HSE06 on r2SCAN geometries predicts that an In atom (neighbours O at 2.07, 2.13, 2.13, 2.17 and 2.17 Å; nearest metal Ga at 2.98 Å; 4.66 Å from the defect) at an O vacancy holding one H (charge 0; as H on metal; the missing O was bonded to 2 Ga and 1 Zn; nearest metals Zn at 1.7 Å, Ga at 1.7 Å, Ga at 2.7 Å, Ga at 3.6 Å and In at 3.8 Å) in low-density a-InGaZnO4 model with ρ = 4.75 g·cm⁻³ (remark: a learned potential made the glass; it may ionize in a larger cell; this form is never the stable one in HSE06) has a spin-up minus spin-down s-electron count in the atomic PAW sphere of 0.005 electrons, a p-projected spin density integrated over the atomic PAW sphere of -0.001 electrons and a d-projected spin population within the atomic PAW sphere of 0.000 electrons. r²SCAN predicts that a Ga atom (neighbours O at 1.90, 1.92, 1.95 and 2.02 Å; nearest metal Ga at 2.69 Å; 1.82 Å from the defect) with the most spin in its sphere at an O vacancy holding one H (charge 0; as H on metal; the missing O was bonded to 3 Ga; nearest metals Ga at 1.8 Å, Ga at 2.0 Å, Ga at 2.1 Å, Ga at 3.2 Å and Ga at 3.4 Å) in amorphous Ga2O3 (remark: a learned potential made the glass; this form is never the stable one in HSE06) has a spin-up minus spin-down s-electron count in the atomic PAW sphere of 0.104 electrons, a p-projected spin density integrated over the atomic PAW sphere of 0.096 electrons and a d-projected spin population within the atomic PAW sphere of 0.011 electrons. HSE06 on r2SCAN geometries predicts that a Ga atom (neighbours O at 1.81, 1.84, 1.86 and 1.87 Å; nearest metal Ga at 3.11 Å; 4.71 Å from the defect) at an O vacancy holding one H (charge 0; as H on metal; the missing O was bonded to 2 Ga and 1 Zn; nearest metals Ga at 1.6 Å, Ga at 1.9 Å, Zn at 2.2 Å, Ga at 3.2 Å and Ga at 3.3 Å) in In-Ga-Zn oxide (amorphous, 1:3:2 metal atomic ratio) (remark: a learned potential made the glass; this form is never the stable one in HSE06) has a spin-up minus spin-down s-electron count in the atomic PAW sphere of 0.002 electrons, a p-projected spin density integrated over the atomic PAW sphere of 0.003 electrons and a d-projected spin population within the atomic PAW sphere of 0.001 electrons. LAK on r2SCAN geometries predicts that a Ga atom (neighbours O at 1.86, 1.86, 1.88 and 1.89 Å; nearest metal Ga at 3.09 Å; 4.24 Å from the defect) at an O vacancy (charge +1; the missing O was bonded to 2 Ga and 2 Zn; nearest metals Ga at 1.8 Å, Zn at 2.0 Å, Zn at 2.2 Å, Ga at 2.3 Å and Ga at 3.2 Å) in non-crystalline Ga-Zn oxide of metal composition Ga:Zn = 5:1 (remark: a learned potential made the glass; this form is never the stable one in HSE06) has a spin-up minus spin-down s-electron count in the atomic PAW sphere of 0.004 electrons, a p-projected spin density integrated over the atomic PAW sphere of 0.002 electrons and a d-projected spin population within the atomic PAW sphere of 0.001 electrons. LAK on r2SCAN geometries gives an O atom (neighbours Zn at 2.05 Å (which has 5 O), In at 2.17 Å (4 O), In at 2.22 Å (4 O), In at 2.23 Å (5 O); 1.99 Å from the defect) at an O vacancy (charge +1; the missing O was bonded to 2 In and 1 Zn; nearest metals In at 1.6 Å, Zn at 2.1 Å, In at 2.5 Å, In at 2.6 Å and Zn at 2.7 Å) in non-crystalline In-Zn oxide of metal composition In:Zn = 5:1 (remark: a learned potential made the glass; it may ionize in a larger cell; this form is never the stable one in HSE06) a spin-up minus spin-down s-electron count in the atomic PAW sphere of 0.010 electrons and a p-projected spin density integrated over the atomic PAW sphere of 0.084 electrons. HSE06 on r2SCAN geometries gives an In atom (neighbours O at 2.10, 2.12, 2.16, 2.19, 2.20 and 2.23 Å; nearest metal Ga at 2.92 Å; 4.33 Å from the defect) at an O vacancy (charge +1; the missing O was bonded to 1 In and 2 Ga; nearest metals In at 1.7 Å, Ga at 2.0 Å, Ga at 2.0 Å, Ga at 3.6 Å and Ga at 3.8 Å) in In-Ga-Zn oxide (amorphous, 1:2:1 metal atomic ratio) (remark: a learned potential made the glass; this form is never the stable one in HSE06) a spin-up minus spin-down s-electron count in the atomic PAW sphere of 0.002 electrons, a p-projected spin density integrated over the atomic PAW sphere of -0.001 electrons and a d-projected spin population within the atomic PAW sphere of 0.001 electrons. LAK on r2SCAN geometries predicts that an O atom (neighbours In at 2.06 Å (which has 3 O), In at 2.08 Å (5 O), In at 2.11 Å (5 O); 4.18 Å from the defect) at an O vacancy holding one H (charge 0; as H on metal; the missing O was bonded to 2 In and 1 Ga; nearest metals Ga at 1.9 Å, In at 2.2 Å, In at 2.3 Å, In at 3.4 Å and In at 3.5 Å) in amorphous In-Ga oxide (In:Ga = 2:1) (remark: a learned potential made the glass; this form is never the stable one in HSE06) has a spin-up minus spin-down s-electron count in the atomic PAW sphere of 0.007 electrons and a p-projected spin density integrated over the atomic PAW sphere of 0.088 electrons. HSE06 on r2SCAN geometries gives an In atom (neighbours O at 2.08, 2.12, 2.22, 2.27 and 2.32 Å; nearest metal In at 2.83 Å; 1.8 Å from the defect) with the most spin in its sphere at an O vacancy (charge +1; the missing O was bonded to 3 In; nearest metals In at 1.8 Å, In at 2.3 Å, In at 2.7 Å, In at 3.8 Å and In at 3.9 Å) in In-Ga-Zn oxide (amorphous, 4:1:1 metal atomic ratio) (remark: a learned potential made the glass; it may ionize in a larger cell; this form is never the stable one in HSE06) a spin-up minus spin-down s-electron count in the atomic PAW sphere of 0.065 electrons, a p-projected spin density integrated over the atomic PAW sphere of 0.040 electrons and a d-projected spin population within the atomic PAW sphere of 0.007 electrons. r²SCAN predicts that a Zn atom (neighbours O at 1.94, 1.95, 1.97 and 2.03 Å; H at 1.85 Å; nearest metal Zn at 2.70 Å; 1.85 Å from the defect) at interstitial H (charge 0; as H on metal; nearest metals Zn at 1.7 Å, Zn at 1.9 Å, In at 2.1 Å, In at 2.7 Å and Zn at 3.1 Å) in non-crystalline In-Zn oxide of metal composition In:Zn = 1:3 (remark: a learned potential made the glass; the structure isn't a minimum in HSE06; this form is never the stable one in HSE06) has a spin-up minus spin-down s-electron count in the atomic PAW sphere of -0.009 electrons, a p-projected spin density integrated over the atomic PAW sphere of -0.009 electrons and a d-projected spin population within the atomic PAW sphere of 0.052 electrons. r²SCAN gives a Ga atom (neighbours O at 1.83, 1.85 and 1.93 Å; nearest metal Ga at 2.89 Å; 1.81 Å from the defect) with the most spin in its sphere at an O vacancy holding one H (charge 0; as H on metal; the missing O was bonded to 1 In and 2 Ga; nearest metals Ga at 1.8 Å, Ga at 1.9 Å, In at 2.2 Å, Ga at 3.5 Å and Ga at 3.8 Å) in In-Ga-Zn oxide (amorphous, 2:3:1 metal atomic ratio) (remark: a learned potential made the glass; this form is never the stable one in HSE06) a spin-up minus spin-down s-electron count in the atomic PAW sphere of 0.077 electrons, a p-projected spin density integrated over the atomic PAW sphere of 0.089 electrons and a d-projected spin population within the atomic PAW sphere of 0.009 electrons. LAK on r2SCAN geometries predicts that an H atom (neighbours Ga at 1.61 Å (which has 4 O), Zn at 1.81 Å (4 O); nearest O at 2.32 and 2.48 Å) at an O vacancy holding one H (charge 0; as H on metal; the missing O was bonded to 1 Ga and 3 Zn; nearest metals Zn at 1.5 Å, Ga at 2.1 Å, Zn at 2.6 Å, Zn at 3.1 Å and Ga at 3.2 Å) in In-Ga-Zn oxide (amorphous, 1:3:6 metal atomic ratio) (remark: a learned potential made the glass; this form is never the stable one in HSE06) has a spin-up minus spin-down s-electron count in the atomic PAW sphere of 0.002 electrons. HSE06 on r2SCAN geometries predicts that an In atom (neighbours O at 2.07, 2.09, 2.16 and 2.51 Å; nearest metal Ga at 2.96 Å; 2.2 Å from the defect) at an O vacancy holding one H (charge 0; as H on metal; the missing O was bonded to 2 In, 1 Ga and 1 Zn; nearest metals Zn at 2.1 Å, In at 2.2 Å, In at 2.2 Å, Ga at 2.2 Å and Zn at 3.4 Å) in In-Ga-Zn oxide (amorphous, 2:1:3 metal atomic ratio) (remark: a learned potential made the glass; this form is never the stable one in HSE06) has a spin-up minus spin-down s-electron count in the atomic PAW sphere of 0.053 electrons, a p-projected spin density integrated over the atomic PAW sphere of 0.066 electrons and a d-projected spin population within the atomic PAW sphere of 0.011 electrons. LAK on r2SCAN geometries predicts that a Ga atom (neighbours O at 1.83, 1.87, 1.87 and 1.88 Å; nearest metal Ga at 3.01 Å; 4.72 Å from the defect) at an O vacancy (charge +1; the missing O was bonded to 1 In and 2 Ga; nearest metals In at 2.0 Å, Ga at 2.0 Å, Ga at 3.1 Å, Ga at 3.1 Å and Ga at 3.5 Å) in non-crystalline In-Ga oxide of metal composition In:Ga = 1:5 (remark: a learned potential made the glass; this form is never the stable one in HSE06) has a spin-up minus spin-down s-electron count in the atomic PAW sphere of 0.007 electrons, a p-projected spin density integrated over the atomic PAW sphere of 0.006 electrons and a d-projected spin population within the atomic PAW sphere of 0.001 electrons. HSE06 on r2SCAN geometries predicts that an O atom (neighbours Ga at 1.86 Å (which has 3 O), In at 2.21 Å (6 O), In at 2.21 Å (6 O), In at 2.40 Å (6 O); 3.1 Å from the defect) at an O vacancy (charge +1; the missing O was bonded to 1 In and 2 Ga; nearest metals Ga at 1.7 Å, In at 1.9 Å, Ga at 2.5 Å, Ga at 3.3 Å and In at 3.4 Å) in amorphous In-Ga oxide (In:Ga = 1:1) (remark: a learned potential made the glass; this form is never the stable one in HSE06) has a spin-up minus spin-down s-electron count in the atomic PAW sphere of 0.003 electrons and a p-projected spin density integrated over the atomic PAW sphere of 0.033 electrons. HSE06 on r2SCAN geometries predicts that an O atom (neighbours Zn at 1.89 Å (which has 3 O), Ga at 1.89 Å (3 O), Zn at 2.08 Å (4 O), Zn at 2.10 Å (4 O); 2.57 Å from the defect) at an O vacancy (charge +1; the missing O was bonded to 1 Ga and 2 Zn; nearest metals Ga at 1.8 Å, Zn at 1.9 Å, Zn at 2.6 Å, Zn at 2.8 Å and Zn at 2.9 Å) in non-crystalline Ga-Zn oxide of metal composition Ga:Zn = 1:5 (remark: a learned potential made the glass; this form is never the stable one in HSE06) has a spin-up minus spin-down s-electron count in the atomic PAW sphere of 0.007 electrons and a p-projected spin density integrated over the atomic PAW sphere of 0.044 electrons. HSE06 on r2SCAN geometries gives an In atom (neighbours O at 2.10, 2.11, 2.14, 2.19 and 2.33 Å; nearest metal Zn at 2.90 Å; 1.91 Å from the defect) at an O vacancy (charge +1; the missing O was bonded to 2 In, 1 Ga and 1 Zn; nearest metals In at 1.7 Å, In at 1.9 Å, Ga at 2.2 Å, Zn at 3.0 Å and Ga at 3.4 Å) in In-Ga-Zn oxide (amorphous, 3:1:2 metal atomic ratio) (remark: a learned potential made the glass; it may ionize in a larger cell; this form is never the stable one in HSE06) a spin-up minus spin-down s-electron count in the atomic PAW sphere of 0.037 electrons, a p-projected spin density integrated over the atomic PAW sphere of 0.037 electrons and a d-projected spin population within the atomic PAW sphere of 0.011 electrons. LAK on r2SCAN geometries predicts that a Zn atom (neighbours O at 2.00, 2.06, 2.06, 2.12, 2.17 and 2.32 Å; nearest metal Zn at 2.95 Å; 3.95 Å from the defect) at interstitial H (charge 0; as H on metal; nearest metals Zn at 1.7 Å, In at 2.2 Å, Zn at 2.4 Å, Zn at 2.6 Å and Zn at 3.2 Å) in In-Ga-Zn oxide (amorphous, 1:1:2 metal atomic ratio) (remark: a learned potential made the glass; the structure isn't a minimum in HSE06; this form is never the stable one in HSE06) has a spin-up minus spin-down s-electron count in the atomic PAW sphere of 0.000 electrons, a p-projected spin density integrated over the atomic PAW sphere of 0.000 electrons and a d-projected spin population within the atomic PAW sphere of 0.011 electrons. r²SCAN gives a Zn atom (neighbours O at 1.94, 1.98 and 2.00 Å; nearest metal Ga at 2.80 Å; 1.84 Å from the defect) at an O vacancy (charge +1; the missing O was bonded to 1 Ga and 2 Zn; nearest metals Zn at 1.8 Å, Ga at 1.9 Å, Zn at 2.3 Å, Zn at 3.5 Å and Zn at 3.6 Å) in In-Ga-Zn oxide (amorphous, 1:1:4 metal atomic ratio) (remark: a learned potential made the glass; this form is never the stable one in HSE06) a spin-up minus spin-down s-electron count in the atomic PAW sphere of 0.039 electrons, a p-projected spin density integrated over the atomic PAW sphere of 0.043 electrons and a d-projected spin population within the atomic PAW sphere of 0.006 electrons. HSE06 on r2SCAN geometries predicts that an H atom (neighbours Zn at 1.66 Å (which has 3 O), Zn at 1.80 Å (4 O); nearest O at 2.38 and 2.61 Å) at interstitial H (charge 0; as H on metal; nearest metals Zn at 1.7 Å, Zn at 1.8 Å, Zn at 2.5 Å, Zn at 3.1 Å and In at 3.3 Å) in non-crystalline In-Zn oxide of metal composition In:Zn = 1:2 (remark: a learned potential made the glass; the structure isn't a minimum in HSE06; this form is never the stable one in HSE06) has a spin-up minus spin-down s-electron count in the atomic PAW sphere of 0.128 electrons. r²SCAN predicts that an In atom (neighbours O at 2.03, 2.07, 2.09 and 2.13 Å; nearest metal Ga at 3.00 Å; 2.09 Å from the defect) at an O vacancy (charge +1; the missing O was bonded to 2 In and 2 Ga; nearest metals Ga at 1.8 Å, In at 2.1 Å, In at 2.2 Å, Ga at 2.5 Å and Ga at 3.8 Å) in non-crystalline In-Ga oxide of metal composition In:Ga = 1:2 (remark: a learned potential made the glass; this form is never the stable one in HSE06) has a spin-up minus spin-down s-electron count in the atomic PAW sphere of 0.010 electrons, a p-projected spin density integrated over the atomic PAW sphere of 0.010 electrons and a d-projected spin population within the atomic PAW sphere of 0.009 electrons. HSE06 on r2SCAN geometries gives a Zn atom (neighbours O at 1.91, 1.93, 2.05 and 2.08 Å; nearest metal Zn at 2.92 Å; 4.96 Å from the defect) at an O vacancy holding one H (charge 0; as H on metal; the missing O was bonded to 2 Ga and 2 Zn; nearest metals Ga at 1.8 Å, Zn at 2.6 Å, Zn at 2.8 Å, Zn at 3.3 Å and Ga at 3.4 Å) in non-crystalline Ga-Zn oxide of metal composition Ga:Zn = 1:2 (remark: a learned potential made the glass; this form is never the stable one in HSE06) a spin-up minus spin-down s-electron count in the atomic PAW sphere of -0.002 electrons, a p-projected spin density integrated over the atomic PAW sphere of -0.002 electrons and a d-projected spin population within the atomic PAW sphere of 0.002 electrons. r²SCAN gives an In atom (neighbours O at 2.04, 2.13, 2.16, 2.25 and 2.33 Å; nearest metal Zn at 3.01 Å; 5.35 Å from the defect) at an O vacancy (charge +1; the missing O was bonded to 2 In and 1 Zn; nearest metals In at 2.0 Å, Zn at 2.1 Å, In at 2.3 Å, In at 3.1 Å and Zn at 3.8 Å) in non-crystalline In-Zn oxide of metal composition In:Zn = 1:1 (remark: a learned potential made the glass; it may ionize in a larger cell; this form is never the stable one in HSE06) a spin-up minus spin-down s-electron count in the atomic PAW sphere of 0.002 electrons, a p-projected spin density integrated over the atomic PAW sphere of 0.001 electrons and a d-projected spin population within the atomic PAW sphere of 0.000 electrons. r²SCAN predicts that an In atom (neighbours O at 2.11, 2.12, 2.15 and 2.16 Å; nearest metal Zn at 3.28 Å; 2.1 Å from the defect) with the most spin in its sphere at an O vacancy holding one H (charge 0; as H on metal; the missing O was bonded to 3 In; nearest metals In at 2.0 Å, In at 2.1 Å, In at 2.1 Å, Ga at 3.5 Å and In at 3.8 Å) in In-Ga-Zn oxide (amorphous, 3:1:1 metal atomic ratio) (remark: a learned potential made the glass; it may ionize in a larger cell; this form is never the stable one in HSE06) has a spin-up minus spin-down s-electron count in the atomic PAW sphere of 0.141 electrons, a p-projected spin density integrated over the atomic PAW sphere of 0.070 electrons and a d-projected spin population within the atomic PAW sphere of 0.008 electrons. LAK on r2SCAN geometries gives an In atom (neighbours O at 2.09, 2.13, 2.15, 2.19, 2.24 and 2.47 Å; nearest metal In at 3.27 Å; 5.08 Å from the defect) at an O vacancy (charge +1; the missing O was bonded to 4 In; nearest metals In at 2.0 Å, In at 2.3 Å, In at 2.4 Å, In at 2.8 Å and In at 4.0 Å) in amorphous In2O3 (remark: a learned potential made the glass; it may ionize in a larger cell; this form is never the stable one in HSE06) a spin-up minus spin-down s-electron count in the atomic PAW sphere of 0.003 electrons, a p-projected spin density integrated over the atomic PAW sphere of 0.003 electrons and a d-projected spin population within the atomic PAW sphere of 0.002 electrons. r²SCAN gives an O atom (neighbours Zn at 1.88 Å (which has 4 O), Zn at 1.88 Å (3 O), Zn at 1.88 Å (4 O); 3.33 Å from the defect) at an O vacancy (charge +1; the missing O was bonded to 1 Ga and 3 Zn; nearest metals Zn at 1.6 Å, Zn at 1.7 Å, Zn at 2.4 Å, Ga at 3.1 Å and Ga at 3.3 Å) in non-crystalline Ga-Zn oxide of metal composition Ga:Zn = 1:1 (remark: a learned potential made the glass; this form is never the stable one in HSE06) a spin-up minus spin-down s-electron count in the atomic PAW sphere of 0.005 electrons and a p-projected spin density integrated over the atomic PAW sphere of 0.047 electrons. LAK on r2SCAN geometries gives a Zn atom (neighbours O at 1.92, 1.98, 1.98 and 2.00 Å; H at 1.70 Å; nearest metal Zn at 2.83 Å; 1.7 Å from the defect) at interstitial H (charge 0; as H on metal; nearest metals Zn at 1.7 Å, In at 2.3 Å, In at 2.5 Å, In at 3.1 Å and Zn at 3.2 Å) in In-Ga-Zn oxide (amorphous, 5:1:6 metal atomic ratio) (remark: a learned potential made the glass; the structure isn't a minimum in HSE06; this form is never the stable one in HSE06) a spin-up minus spin-down s-electron count in the atomic PAW sphere of -0.014 electrons, a p-projected spin density integrated over the atomic PAW sphere of -0.009 electrons and a d-projected spin population within the atomic PAW sphere of 0.110 electrons. r²SCAN gives a Zn atom (neighbours O at 1.92, 1.95 and 2.01 Å; nearest metal Ga at 2.85 Å; 1.58 Å from the defect) at an O vacancy (charge +1; the missing O was bonded to 2 Ga and 1 Zn; nearest metals Zn at 1.6 Å, Ga at 1.7 Å, Ga at 3.1 Å, Ga at 3.3 Å and Ga at 3.3 Å) in non-crystalline Ga-Zn oxide of metal composition Ga:Zn = 2:1 (remark: a learned potential made the glass; this form is never the stable one in HSE06) a spin-up minus spin-down s-electron count in the atomic PAW sphere of 0.067 electrons, a p-projected spin density integrated over the atomic PAW sphere of 0.059 electrons and a d-projected spin population within the atomic PAW sphere of 0.007 electrons. r²SCAN predicts that a Zn atom (neighbours O at 1.95, 1.97, 2.05 and 2.09 Å; nearest metal Ga at 3.21 Å; 3.27 Å from the defect) at an O vacancy (charge +1; the missing O was bonded to 3 Ga; nearest metals Ga at 1.8 Å, Ga at 2.4 Å, Ga at 2.8 Å, Ga at 2.9 Å and Ga at 3.1 Å) in In-Ga-Zn oxide (amorphous, 1:4:1 metal atomic ratio) (remark: a learned potential made the glass; this form is never the stable one in HSE06) has a spin-up minus spin-down s-electron count in the atomic PAW sphere of 0.000 electrons, a p-projected spin density integrated over the atomic PAW sphere of 0.001 electrons and a d-projected spin population within the atomic PAW sphere of 0.005 electrons.